DFT results

Within GAM, Y substituting for Sc in ScCu2O4 [C2/c] (1 in 4) is found to have a DOS spin polarization near EF of 26.18 %, a total spin moment per cell of 3.361 μB and a maximum atom-resolved spin moment of 0.342 μB.
The (010) surface of MnFe2Ni3 [Amm2] (5.2 Å film) was studied in HSE (remark: doubtful), where its DOS spin polarization near EF equals 14.63 %.
Within GGA-PBEsol, a (100)-oriented film of PdAu4In (roughly 9 angstroms thick, using the ordered phase's crystallographic axes, outermost gold atoms replaced by nickel) is found to have a DOS spin polarization near EF of -8.06 % and a maximum atom-resolved spin moment of 0.058 μB.
A (100) film of MnPd2Ga (about 8 Å thick ({110} on the underlying tetragonal axes), with In for the outermost Ga) was studied in GGA-PBEsol (remark: doubtful), where its DOS spin polarization near EF equals -13.69 %.
V_U (q = 0) in UCu5 [#216] (24-atom simulation cell) was studied in GGA-PBEsol, where its DOS spin polarization near EF equals 53.47 %.
Within N12, the (110) surface of MnNi2Ga3 [#123] (7.7 Å thin film) is found to have a DOS spin polarization near EF of -5.13 % and a maximum atom-resolved spin moment of 3.179 μB.
Within GGA-PBEsol, Cu_Pd in HfCoPdIn [#216] (1/8 substitution) (remark: doubtful: the average over energy may be far from the value at the Fermi level itself, and can even change the other way) is found to have a DOS spin polarization near EF of -7.35 %.
Within GGA-PBEsol, Ni_Y (q = 0) in YNiO3 [#167] (40-atom simulation cell) (remark: doubtful) is found to have a DOS spin polarization near EF of 15.69 %.
Within r2SCAN+rVV10, the (11-20) surface of CoCu2Al3 [#156] (6.8 Å thin film) (remark: doubtful) is found to have a DOS spin polarization near EF of -8.38 %.
BaRhF6 [R-3m] was studied in DFT-LDA (remark: doubtful: the smearing may have much effect on the result), where its DOS spin polarization near EF equals -42.03 % and its maximum atom-resolved spin moment equals 0.583 μB.
Within r²SCAN, Fe_Zn (6-fold site) in Hf3Zn3N [#227] (1/12 substitution) is found to have a DOS spin polarization near EF of 5.11 % and a total spin moment per cell of 0.163 μB.
A (100)-oriented film of HfTi2Al2 (roughly 7 angstroms thick, using the ordered phase's crystallographic axes, outermost aluminum atoms replaced by magnesium) was studied in r²SCAN, where its DOS spin polarization near EF equals 11.81 % and its maximum atom-resolved spin moment equals 0.984 μB.